Calculations on Ag₂LaSiSn (space group I4mm, no. 107) with r2SCAN meta-GGA yield a λ_dip (reflectance) of 700 nm and a reflectivity at the dip wavelength of 45 %.
Calculations on Ca₂In₂Zn (space group C2/m, no. 12) with r2SCAN meta-GGA yield a λ_dip (reflectance) of 420 nm and a reflectivity at the dip wavelength of 49 %.
With r2SCAN meta-GGA, we obtain for C₂O₆SrTl (space group C2/c, no. 15) a λ_dip (reflectance) of 540 nm and a reflectivity at the dip wavelength of 5 %.
Calculations on Al₂FeNb (space group P4/mmm, no. 123) with r2SCAN meta-GGA yield a λ_dip (reflectance) of 520 nm and a reflectivity at the dip wavelength of 46 %.
Calculations on Sc3ON2 (space group Immm) with r2SCAN meta-GGA yield a λ_dip (reflectance) of 530 nm and a reflectivity at the dip wavelength of 1 %.
With r2SCAN meta-GGA, we obtain for CCaPRu₂ (space group Cmcm, no. 63) a λ_dip (reflectance) of 580 nm and a reflectivity at the dip wavelength of 43 %.
Calculations on Ba2Pd6SiAs (space group R-3m) with r2SCAN meta-GGA yield a λ_dip (reflectance) of 660 nm and a reflectivity at the dip wavelength of 43 %.
Calculations on AgPd₂Y (space group Fm3̄m, no. 225) with r2SCAN meta-GGA yield a λ_dip (reflectance) of 510 nm and a reflectivity at the dip wavelength of 32 %.
Calculations on Ba₂InMg₃ (space group R3̄m, no. 166) with r2SCAN meta-GGA yield a λ_dip (reflectance) of 440 nm and a reflectivity at the dip wavelength of 48 %.
Calculations on Co₂Hf₃Rh (space group P4/mmm, no. 123) with r2SCAN meta-GGA yield a λ_dip (reflectance) of 600 nm and a reflectivity at the dip wavelength of 41 %.
With r2SCAN meta-GGA, we obtain for Ca3Pd3Cu2 (space group Cmcm) a λ_dip (reflectance) of 400 nm and a reflectivity at the dip wavelength of 39 %.
With r2SCAN meta-GGA, we obtain for AuCuNbZn (space group P4mm, no. 99) a λ_dip (reflectance) of 440 nm and a reflectivity at the dip wavelength of 46 %.